Simulation summary

r2SCAN meta-GGA predicts that Ruddlesden-Popper Ba$_{2}$ZrO$_{4}$(110) (top layer a half-occupied layer of O, then Ba$_{2}$ZrO$_{2}$) has an outer atoms move out from slab middle (O) of -0.41 Å.
r2SCAN meta-GGA predicts that yttrium oxyfluoride(101) (space group Pnma, No. 62) (top layer Y, then F) has an outer atoms move out from slab middle (Y) of -0.28 Å.
r2SCAN+rVV10 predicts that Hg$_{2}$CdTe$_{2}$Se(100) (space group Cmc2$_{1}$, No. 36) (top layer HgTe, then CdSe) has an outer atoms move out from slab middle (Hg) of -0.61 Å and an outer atoms move out from slab middle (Te) of 0.23 Å.
r2SCAN+U gives a (010) slab of CoFeO(PO$_{4}$) (space group Pnma, No. 62) (top layer a half-occupied layer of Co, then O) an outer atoms move out from slab middle (Co) of -0.51 Å.
r2SCAN meta-GGA gives a (110) slab of Tb$_{2}$Ni$_{2}$Sn intermetallic (space group P4/mbm, No. 127) (top layer a half-occupied layer of Sn, then Tb) an outer atoms move out from slab middle (Sn) of -0.13 Å.
r2SCAN meta-GGA gives the (110) surface of Heusler Cu2ZrAl (space group Fm-3m) (ending in Cu2ZrAl over Cu2ZrAl) an outer atoms move out from slab middle (Cu) of -0.05 Å, an outer atoms move out from slab middle (Zr) of 0.02 Å and an outer atoms move out from slab middle (Al) of -0.03 Å.
r2SCAN meta-GGA predicts that pyrite-type zinc diselenide(210) (top layer a half-occupied layer of Zn, then Se) has an outer atoms move out from slab middle (Zn) of -0.97 Å.
r2SCAN+rVV10 predicts that the (110) surface of C24H20BNa (space group I-42m) (ending in H over C) has an outer atoms move out from slab middle (H) of 0.12 Å.
r2SCAN meta-GGA gives ZrMo$_{2}$ Laves phase(110) (top layer a half-occupied layer of Mo, then ZrMo) an outer atoms move out from slab middle (Mo) of -0.29 Å.
r2SCAN meta-GGA gives a (130) slab of Ti$_{3}$ZnO (titanium zinc oxide) (space group Cmcm, No. 63) (top layer Zn, then 3 Ti) an outer atoms move out from slab middle (Zn) of -0.04 Å.
r2SCAN meta-GGA predicts that a (001) slab of CaRhIn intermetallic (space group Pnma, No. 62) (top layer Ca, then Rh) has an outer atoms move out from slab middle (Ca) of -0.06 Å.
r2SCAN+rVV10 predicts that a (10$\bar{1}$1) slab of CsTbS$_{2}$ (cesium terbium sulfide) (space group R$\bar{3}$m, No. 166) (top layer a half-occupied layer of Cs, then S) has an outer atoms move out from slab middle (Cs) of 0.41 Å.
r2SCAN meta-GGA gives dicobalt germanide(001) (space group Pnma, No. 62) (top layer Co, then Ge) an outer atoms move out from slab middle (Co) of -0.18 Å.
r2SCAN meta-GGA gives the (010) surface of Mo2B3 (space group Cmcm) (ending in Mo over B) an outer atoms move out from slab middle (Mo) of -0.10 Å.
r2SCAN meta-GGA predicts that a (001) slab of La$_{2}$Sc$_{2}$Sn$_{2}$O (lanthanum scandium tin oxide) (space group I4/mmm, No. 139) (top layer La, then Sn) has an outer atoms move out from slab middle (La) of -0.18 Å.
r2SCAN meta-GGA gives the (100) surface of Heusler Pd2MnAl (space group Fm-3m) (ending in half a plane of MnAl over 2 Pd) an outer atoms move out from slab middle (Al) of -0.34 Å and an outer atoms move out from slab middle (Mn) of -0.11 Å.
r2SCAN+rVV10 predicts that a (101) slab of RbPrTe$_{4}$ (rubidium praseodymium telluride) (space group P4/nbm, No. 125) (top layer Te, then Te) has an outer atoms move out from slab middle (Te) of -0.09 Å.
r2SCAN+rVV10 predicts that a (0 1 0) slab of Ba8AgN2 (space group C2/m, No. 12) (terminated by 2 Ba over Ba4AgN2) has an outer atoms move out from slab middle (Ba) of 0.13 Å.
r2SCAN+rVV10 predicts that a (001) slab of Cu$_{4}$HfTe$_{4}$ (copper hafnium telluride) (space group I$\bar{4}$2m, No. 121) (top layer Cu, then 2 Te) has an outer atoms move out from slab middle (Cu) of -0.24 Å.
r2SCAN+U gives the (0001) surface of ZnMnO3 (space group R-3) (ending in Zn over 3 O) an outer atoms move out from slab middle (Zn) of -0.53 Å.
r2SCAN meta-GGA predicts that a (100) slab of Ho$_{6}$Ni$_{2}$Sn intermetallic (space group Immm, No. 71) (top layer Ho, then Ho and Ho$_{2}$Ni$_{2}$Sn) has an outer atoms move out from slab middle (Ho) of -0.34 Å.
r2SCAN meta-GGA predicts that the (100) surface of BaAg (space group Pnma) (ending in Ba over Ag) has an outer atoms move out from slab middle (Ba) of -0.10 Å.
r2SCAN+rVV10 predicts that tetragonal iron(II) selenide(001) (top layer Se, then 2 Fe) has an outer atoms move out from slab middle (Se) of 0.01 Å.
r2SCAN+U gives a (114) slab of Rb$_{2}$CoF$_{4}$ (rubidium cobalt fluoride) (space group I4/mmm, No. 139) (top layer RbF, then a half-occupied layer of F and Co) an outer atoms move out from slab middle (Rb) of -0.03 Å and an outer atoms move out from slab middle (F) of -0.11 Å.